Calculations on Zr4AsC2S (P-6m2, #187) (same cell size and shape as Zr4AsN2S) with HSEsol yield a computed band gap of 0.00 eV.
Calculations on SrAuSb (P-6m2, #187) (+0.8% [11-20] uniaxial strain) with PBEsol+D3(BJ) yield a density of states within about 0.2 eV of the Fermi level of 0.191 states/eV per atom.
With r2SCAN+SOC, we obtain for Cu4AlGaS6 (Cm, #8) a density of states within about 0.4 eV of the Fermi level of 0.514 states/eV per atom.
Calculations on ZrPdNiGe (F-43m) with LDA yield a density of states within about 0.2 eV of the Fermi level of 0.505 states/eV per atom and a mean Fermi velocity of 4.103 10⁵ m/s.
With r²SCAN, we obtain for K2GaO2F (P-3m1, #164) a volume of 13.4 Å³ per atom.
With r²SCAN, we obtain for zinc-blende aluminium arsenide (F-43m, #216) a lattice constant a of 5.677 Å, a density of 3.700 g/cm³, a mean distance to the nearest neighbour of 2.458 Å and a shortest distance from Al to another atom of 2.458 Å. Experiment gives it a = 5.64 Å (zincblende (B3)) and a density of 3.76 g/cm³ (cubic, 300 K).
Calculations on Pt5AlP (P4/mmm) with HSE06 (remark: doubtful: it includes the strain energy of another functional's geometry) yield a formation energy of -0.80 eV per atom.
Calculations on IrSi2 (Pnnm, #58) with r²SCAN yield a density of states within about 0.2 eV of the Fermi level of 0.313 states/eV per atom.
Calculations on eta-AuSn4 (Ccce, #68) (biaxially strained by -1.6% in the (010) plane) with SevenNet-l3i5 (machine-learned potential) yield a lowest optical phonon at the zone centre (negative if imaginary) of 21.42 cm⁻¹.
With PBEsol, we obtain for W3CuAl2 (P2/m, #10) a lowest optical phonon at the zone centre (negative if imaginary) of -32.92 cm⁻¹.
With r2SCAN+SOC, we obtain for Ni2AuCu (P4/mmm, #123) a computed band gap of 0.00 eV.
Calculations on In4AlP4As (I-4m2) with DD-r2SCANH yield a computed band gap of 1.66 eV.
With MACE-MPA-0 (machine-learned potential), we obtain for WPtCu (P4/nmm, #129) a volume of 14.7 Å³ per atom.
Calculations on Cu4Hg2SiGeS8 (Pm) with PET-OMAD-S (machine-learned potential) yield a transverse speed of sound in a polycrystal of 2.204 km/s and an elastic Debye temperature of 275.9 K.
Calculations on COSe (R3m) with HSE06+BSE yield a binding energy of the lowest direct exciton of 3.579 eV and an energy of the lowest bright exciton of 4.048 eV.
With r2SCAN+rVV10, we obtain for BaNi2Si (R-3m, #166) a formation energy of -0.44 eV per atom.
With PET-OMat-S (machine-learned potential), we obtain for Ca2InGaN2 (P4mm, #99) (3 GPa) a lowest optical phonon at the zone centre (negative if imaginary) of 110.3 cm⁻¹.
Calculations on Cd2GeSiN4 (I-4) with r²SCAN yield a lowest optical phonon at the zone centre (negative if imaginary) of 122.6 cm⁻¹, a mean electronic relative permittivity of 5.683, a long-wavelength refractive index (mean over directions) of 2.384 and a birefringence (extraordinary less ordinary index) of -0.048.
With HSEsol, we obtain for Sc2ZnSnN4 (Pm, #6) a computed smallest direct gap of 2.055 eV.
Calculations on ordered SnSe0.5S1.5 (R-3m, #166) with PBEsol yield a lowest optical phonon at the zone centre (negative if imaginary) of 52.80 cm⁻¹.
With PBEsol, we obtain for zinc-blende ZnSe (-1.5% [001] uniaxial strain) an energy relative to the unstrained cell of 0.763 meV/atom and a uniaxial stress, positive in tension of -0.716 GPa.
With MACE-MPA-0 (machine-learned potential), we obtain for W5Pb (Cmmm) a volume of 17.2 Å³ per atom.
Calculations on TaNbCN (R3m, #160) with r²SCAN yield a volume of 11.0 Å³ per atom.
Calculations on Ba2SrIn (P4mm, #99) with PET-OMAD-S (machine-learned potential) yield a formation energy of -0.22 eV per atom.